compound; case; theory; remark; energy of adsorption (negative = exothermic) [eV]; adsorption energy penalty vs. the clean surface (positive = weaker binding) [eV]
C6H8 (1,3-cyclohexadiene) adsorbed on Ir(111) precovered by 2.9 PF3 per nm²; 1.03 nm² cell, chd: 1,3-cyclohexadiene; r2SCAN+rVV10//rev-vdW-DF2; the same calculation in rev-vdW-DF2 missed its lab check on clean surfaces; -2.72; 0.24